formula, system, functional, remark, result
free pair of neutral aluminum and tin atoms, "lowest electronic state found, head-on collision, by centre-of-mass energy", scalar-relativistic CCSD(T), not checked against measurements, classical turning point at 1 eV 1.963 angstrom; classical turning point at 3 eV 1.830 angstrom; classical turning point at 10 eV 1.592 angstrom; classical turning point at 30 eV 1.312 angstrom; classical turning point at 100 eV 1.018 angstrom; classical turning point at 300 eV 0.784 angstrom
free pair of neutral zirconium and cesium atoms, "lowest electronic state found, head-on collision, by centre-of-mass energy", scalar-relativistic CCSD(T), not checked against measurements, classical turning point at 10 eV 1.910 angstrom; classical turning point at 30 eV 1.615 angstrom; classical turning point at 100 eV 1.282 angstrom; classical turning point at 300 eV 0.983 angstrom; classical turning point at 1000 eV 0.710 angstrom; classical turning point at 3000 eV 0.506 angstrom
an isolated pair of neutral W and Pb atoms, "lowest electronic state found, head-on collision, by centre-of-mass energy", scalar-relativistic r2SCAN, "not checked against measurements; lacks spin-orbit coupling, which matters here", classical turning point at 1 eV 2.129 angstrom; classical turning point at 3 eV 2.016 angstrom; classical turning point at 10 eV 1.820 angstrom; classical turning point at 30 eV 1.584 angstrom; classical turning point at 100 eV 1.294 angstrom
free pair of neutral oxygen and lutetium atoms, "lowest electronic state found, head-on collision, by centre-of-mass energy", scalar-relativistic Hartree-Fock, not checked against measurements, classical turning point at 1000 eV 0.4713 angstrom; classical turning point at 3000 eV 0.3206 angstrom
free pair of neutral magnesium and tantalum atoms, "lowest electronic state found, head-on collision, by centre-of-mass energy", scalar-relativistic r2SCAN, "not checked against measurements; lacks spin-orbit coupling, which matters here", classical turning point at 1 eV 2.152 angstrom; classical turning point at 3 eV 1.952 angstrom; classical turning point at 10 eV 1.618 angstrom; classical turning point at 30 eV 1.315 angstrom; classical turning point at 100 eV 1.017 angstrom
free pair of neutral sulfur and gallium atoms, "lowest electronic state found, head-on collision, by centre-of-mass energy", scalar-relativistic r2SCAN, not checked against measurements, classical turning point at 1000 eV 0.495 angstrom; classical turning point at 3000 eV 0.3283 angstrom
free pair of neutral tungsten and mercury atoms, "lowest electronic state found, head-on collision, by centre-of-mass energy", scalar-relativistic CCSD(T), "not checked against measurements; lacks spin-orbit coupling, which matters here", classical turning point at 1 eV 2.290 angstrom; classical turning point at 3 eV 2.107 angstrom; classical turning point at 30 eV 1.567 angstrom; classical turning point at 100 eV 1.268 angstrom
free pair of neutral copper and barium atoms, "lowest electronic state found, head-on collision, by centre-of-mass energy", scalar-relativistic MP2, not checked against measurements, classical turning point at 1 eV 2.028 angstrom; classical turning point at 300 eV 0.876 angstrom; classical turning point at 1000 eV 0.644 angstrom; classical turning point at 3000 eV 0.4595 angstrom
free pair of neutral manganese and silver atoms, "lowest electronic state found, head-on collision, by centre-of-mass energy", scalar-relativistic LDA, not checked against measurements, classical turning point at 1000 eV 0.603 angstrom; classical turning point at 3000 eV 0.425 angstrom
an isolated pair of neutral Mg and Pd atoms, "lowest electronic state found, head-on collision, by centre-of-mass energy", scalar-relativistic LDA, not checked against measurements, classical turning point at 1 eV 1.716 angstrom; classical turning point at 3 eV 1.622 angstrom; classical turning point at 10 eV 1.442 angstrom; classical turning point at 30 eV 1.230 angstrom; classical turning point at 100 eV 0.980 angstrom; classical turning point at 300 eV 0.737 angstrom
free pair of neutral argon and nickel atoms, "lowest electronic state found, head-on collision, by centre-of-mass energy", scalar-relativistic CCSD(T), "not checked against measurements; less sure, as one determinant describes the pair poorly", classical turning point at 3 eV 1.665 angstrom
free pair of neutral lithium and boron atoms, "lowest electronic state found, head-on collision, by centre-of-mass energy", scalar-relativistic Hartree-Fock, not checked against measurements, classical turning point at 1 eV 1.494 angstrom; classical turning point at 3 eV 1.283 angstrom; classical turning point at 10 eV 0.956 angstrom; classical turning point at 30 eV 0.644 angstrom; classical turning point at 100 eV 0.4142 angstrom; classical turning point at 300 eV 0.2538 angstrom
free pair of neutral gallium and zirconium atoms, "lowest electronic state found, head-on collision, by centre-of-mass energy", scalar-relativistic MP2, not checked against measurements, classical turning point at 1 eV 2.009 angstrom; classical turning point at 30 eV 1.361 angstrom; classical turning point at 100 eV 1.077 angstrom; classical turning point at 300 eV 0.830 angstrom; classical turning point at 1000 eV 0.611 angstrom; classical turning point at 3000 eV 0.4314 angstrom
free pair of neutral potassium and titanium atoms, "lowest electronic state found, head-on collision, by centre-of-mass energy", scalar-relativistic r2SCAN, not checked against measurements; r2SCAN's free Ti atom has a configuration that isn't the lowest in CCSD(T), classical turning point at 1 eV 2.141 angstrom; classical turning point at 3 eV 1.860 angstrom; classical turning point at 10 eV 1.554 angstrom; classical turning point at 30 eV 1.269 angstrom; classical turning point at 100 eV 0.951 angstrom; classical turning point at 300 eV 0.715 angstrom
free pair of neutral sodium and silver atoms, "lowest electronic state found, head-on collision, by centre-of-mass energy", scalar-relativistic CCSD(T), not checked against measurements, classical turning point at 1000 eV 0.502 angstrom; classical turning point at 3000 eV 0.3324 angstrom
an isolated pair of neutral Ca and W atoms, "lowest electronic state found, head-on collision, by centre-of-mass energy", scalar-relativistic MP2, "not checked against measurements; lacks spin-orbit coupling, which matters here; less sure, as one determinant describes the pair poorly", classical turning point at 1 eV 2.199 angstrom; classical turning point at 3 eV 1.877 angstrom
an isolated pair of neutral N atoms, "lowest electronic state found, head-on collision, by centre-of-mass energy", scalar-relativistic CCSD(T), not checked against measurements, classical turning point at 1 eV 0.831 angstrom; classical turning point at 3 eV 0.814 angstrom; classical turning point at 10 eV 0.766 angstrom; classical turning point at 30 eV 0.682 angstrom; classical turning point at 100 eV 0.544 angstrom; classical turning point at 300 eV 0.386 angstrom
free pair of neutral antimony and lutetium atoms, "lowest electronic state found, head-on collision, by centre-of-mass energy", scalar-relativistic MP2, not checked against measurements, classical turning point at 1 eV 2.055 angstrom; classical turning point at 3 eV 1.962 angstrom; classical turning point at 10 eV 1.772 angstrom; classical turning point at 30 eV 1.529 angstrom; classical turning point at 100 eV 1.242 angstrom
an isolated pair of neutral F and Sb atoms, "lowest electronic state found, head-on collision, by centre-of-mass energy", scalar-relativistic Hartree-Fock, not checked against measurements, classical turning point at 1 eV 1.540 angstrom; classical turning point at 3 eV 1.475 angstrom; classical turning point at 10 eV 1.345 angstrom; classical turning point at 30 eV 1.175 angstrom; classical turning point at 100 eV 0.949 angstrom; classical turning point at 300 eV 0.707 angstrom
free pair of neutral strontium and rhodium atoms, "lowest electronic state found, head-on collision, by centre-of-mass energy", scalar-relativistic r2SCAN, not checked against measurements, classical turning point at 1 eV 1.759 angstrom; classical turning point at 3 eV 1.688 angstrom; classical turning point at 10 eV 1.548 angstrom; classical turning point at 30 eV 1.363 angstrom; classical turning point at 100 eV 1.125 angstrom; classical turning point at 300 eV 0.906 angstrom
free pair of neutral cadmium and hafnium atoms, "lowest electronic state found, head-on collision, by centre-of-mass energy", scalar-relativistic LDA, not checked against measurements, classical turning point at 300 eV 0.960 angstrom; classical turning point at 1000 eV 0.726 angstrom; classical turning point at 3000 eV 0.535 angstrom
free pair of neutral lithium and hafnium atoms, "lowest electronic state found, head-on collision, by centre-of-mass energy", scalar-relativistic ωB97M-V, not checked against measurements, classical turning point at 300 eV 0.529 angstrom; classical turning point at 1000 eV 0.3454 angstrom; classical turning point at 3000 eV 0.2175 angstrom
free pair of neutral neon and bismuth atoms, "lowest electronic state found, head-on collision, by centre-of-mass energy", scalar-relativistic Hartree-Fock, not checked against measurements, classical turning point at 300 eV 0.778 angstrom; classical turning point at 1000 eV 0.544 angstrom; classical turning point at 3000 eV 0.3712 angstrom
free pair of neutral yttrium and hafnium atoms, "lowest electronic state found, head-on collision, by centre-of-mass energy", scalar-relativistic ωB97M-V, "not checked against measurements; lacks spin-orbit coupling, which matters here", classical turning point at 1 eV 2.035 angstrom; classical turning point at 3 eV 1.904 angstrom; classical turning point at 10 eV 1.697 angstrom; classical turning point at 30 eV 1.459 angstrom; classical turning point at 100 eV 1.179 angstrom